Task: estimate the LAK on r2SCAN geometries result for a Zn atom (neighbours O at 1.93, 1.95 and 2.09 Å; nearest metal Ga at 2.68 Å; 4.52 Å from the defect) at an O vacancy holding one H (charge 0; as H on metal; the missing O was bonded to 1 Ga and 3 Zn; nearest metals Ga at 1.8 Å, Zn at 2.0 Å, Zn at 2.0 Å, Zn at 2.6 Å and In at 3.3 Å) in amorphous oxide with a metal composition of In:Ga:Zn = 1:3:6 (remark: a learned potential made the glass; this form is never the stable one in HSE06).
Answer: l = 0 component of the spin population in the atom's PAW augmentation sphere 0.009 electrons, on-site p spin magnetisation within the PAW radius 0.031 electrons and nd↑ − nd↓ in the atom's PAW sphere 0.032 electrons